Simulation summary

compound  system  method  remark  result
amorphous SiO2 with 4.1 OH per 100 Å² of surface  reaction O-H* + AlMe2(OiPr) → O-AlMe(OiPr)* + CH4 (AlMe2(OiPr) = isopropoxodimethylaluminium) at a full inhibitor layer of (dimethylamino)trimethylsilane (bound by SiMe3(NMe2) + H* → SiC3H9* + C2H7N; 2.8 per nm²), less one molecule per cell,, 1.45 nm² cell  optB88-vdW//r²SCAN+rVV10  not checked against measurements; an unconfirmed saddle; one patch of a glass that a learned potential made; the slab has a lower form  transition-state energy relative to the separated reactants -0.53 eV; activation barrier from the adsorbed state 0.66 eV; transition-state destabilization by the inhibitor (positive if raised), inhibited minus uninhibited surface at their respective best sites 0.62 eV
amorphous Al2O3 with 7.2 OH per nm²  reaction [C4H12NSi]* + Mo(MeCp)(CO)2(NO) → [C4H12NSi]Mo(MeCp)(CO)(NO)* + CO (Mo(MeCp)(CO)2(NO) = dicarbonyl(methylcyclopentadienyl)(nitrosyl)molybdenum) at a full inhibitor layer of bis(dimethylamino)dimethylsilane (bound by SiMe2(NMe2)2 + H* → SiC4H12N* + C2H7N; 1.8 per nm²), 1.11 nm² cell  HSE06-D3(BJ)//r²SCAN+rVV10  not checked against measurements; an unconfirmed saddle; one patch of a glass that a learned potential made; the slab has a lower form  transition-state energy relative to the separated reactants 1.42 eV; activation barrier from the adsorbed state 2.09 eV
pristine W(110)  reaction [C4H7O]* + Mo(CO)6 → [C4H7O]Mo(CO)5* + CO at a full inhibitor layer of butanal (bound by butanal → C4H7O* + ½ H2; 4.0 per nm²), 1.48 nm² cell  rev-vdW-DF2//r²SCAN+rVV10  not checked against measurements; from a constrained structure, not a true saddle  transition-state energy relative to the separated reactants 1.75 eV; activation barrier from the adsorbed state 2.02 eV
bare Mo(110)  reaction [C6H17N2Si]* + MoCp2H2 → H* + [C6H17N2Si]MoH(C5H5)2* (MoCp2H2 = bis(cyclopentadienyl)dihydridomolybdenum) at a full inhibitor layer of bis(dimethylamino)dimethylsilane (bound by SiMe2(NMe2)2 → SiC6H17N2* + ½ H2; 2.0 per nm²), 1.54 nm² cell  optB88-vdW//r²SCAN+rVV10  not checked against measurements; a structure isn't fully relaxed; from a constrained structure, not a true saddle; other bonds change too  transition-state energy relative to the separated reactants 2.12 eV; activation barrier from the adsorbed state 2.96 eV
amorphous Si3N4 surface with 4.3 NH2 nm⁻² and 4.3 NH nm⁻²  reaction [C5H9O2]* + Ru(EtCp)2 → EtCp* + [C5H9O2]Ru(EtCp) (Ru(EtCp)2 = bis(ethylcyclopentadienyl)ruthenium) at a full inhibitor layer of pivalic acid (bound by tBuCOOH + NH2* → C5H9O2* + NH3; 3.4 per nm²), less one molecule per cell,, 1.16 nm² cell  rev-vdW-DF2//r²SCAN+rVV10  not checked against measurements; from a constrained structure, not a true saddle; its edge-sharing tetrahedra may be unusually reactive; one patch of a glass that a learned potential made; the slab has a lower form  transition-state energy relative to the separated reactants 5.58 eV; activation barrier from the adsorbed state 6.32 eV
pristine Ru(0001)  reaction [C3H9OSi]* + Hf(NMe2)4 → NMe2* + [C3H9OSi]Hf(NMe2)3* (Hf(NMe2)4 = tetrakis(dimethylamido)hafnium) at a full inhibitor layer of methoxytrimethylsilane (bound by SiMe3(OMe) → SiC4H11O* + ½ H2; 2.5 per nm²), 1.57 nm² cell  optB88-vdW//r²SCAN+rVV10  not checked against measurements; from a constrained structure, not a true saddle  transition-state energy relative to the separated reactants 0.52 eV; activation barrier from the adsorbed state 1.41 eV
amorphous HfO2 with 6.7 OH per 100 Å² of surface  reaction O-H* + Hf(MeCp)2Me(OMe) → O-Hf(MeCp)2Me* + MeOH (Hf(MeCp)2Me(OMe) = methoxo(methyl)bis(methylcyclopentadienyl)hafnium) at a full inhibitor layer of acetylacetone (enol) (bound by Hacac + OH* → C5H7O2* + H2O; 3.3 per nm²), less one molecule per cell,, 1.19 nm² cell  rev-vdW-DF2//r²SCAN+rVV10  not checked against measurements; a spectator ligand has slipped on or left its metal; one patch of a glass that a learned potential made  transition-state energy relative to the separated reactants 1.54 eV; activation barrier from the adsorbed state 2.30 eV; transition-state destabilization by the inhibitor (positive if raised), inhibited minus uninhibited surface at their respective best sites 2.03 eV